DFT results

When LaZr2Ga2 (space group No. 69) is calculated with PET-OMAD-S (machine-learned potential), the highest Gamma-point phonon wavenumber of the calculated cell is 214.3 cm^-1. We ran DFT-HSE06 on HfPd2Pt (space group No. 123) and found that its highest Gamma-point phonon wavenumber of the calculated cell is 219.3 cm^-1 and its mixing energy relative to HfPd3 and HfPt3 in the Pm-3m structure is -18.57 meV atom⁻¹. We ran vdW-DF-cx on K2PdCl3Br (space group No. 38) and found that its highest Gamma-point phonon wavenumber of the calculated cell is 324.3 cm^-1. We ran r2SCAN+rVV10 on NiFBr (space group No. 11) and found that its highest Gamma-point phonon wavenumber of the calculated cell is 388.9 cm^-1 and its largest local magnetic moment (spin contribution) is 1.638 Bohr magnetons. When Mg5CdTe6 (space group No. 6) is calculated with MACE-MPA-0 (machine-learned potential), the highest Gamma-point phonon wavenumber of the calculated cell is 251.1 cm^-1 and the mixing energy relative to MgTe and CdTe in the R3m structure is 2.585 meV atom⁻¹. We ran optB88-vdW on Al2Ga2GeAs2Se (space group No. 5) and found that its highest Gamma-point phonon wavenumber of the calculated cell is 363.6 cm^-1. We ran DFT-r2SCAN on CoRu3Pd4Si4 (space group I-42m) (remark: doubtful: the result may have an error that comes from the set-up or the analysis) and found that its highest Gamma-point phonon wavenumber of the calculated cell is 417.6 cm^-1. When RbP3 (space group No. 140) is calculated with r2SCAN+D3(BJ)-ATM, the highest Gamma-point phonon wavenumber of the calculated cell is 824.2 cm^-1. When Si6CSn2Ge3 (space group No. 5) is calculated with DFT-r2SCAN, the highest Gamma-point phonon wavenumber of the calculated cell is 645.9 cm^-1 and the mixing energy relative to Si6CGe5 and Si6CSn5 in the C2 structure is 17.95 meV atom⁻¹. We ran MACE-MPA-0 (machine-learned potential) on FeMn3Al2 (space group No. 123) and found that its highest Gamma-point phonon wavenumber of the calculated cell is 302.3 cm^-1. We ran DFT-HSE06 on ordered Mg0.5Zn1.5OS (space group No. 5) and found that its highest Gamma-point phonon wavenumber of the calculated cell is 513.5 cm^-1 and its mixing energy relative to Zn2OS and Mg2OS in the I-42d structure is -3.011 meV atom⁻¹. We ran DFT-PBEsol on Sc6TeO12 (space group No. 148) and found that its highest Gamma-point phonon wavenumber of the calculated cell is 730.1 cm^-1.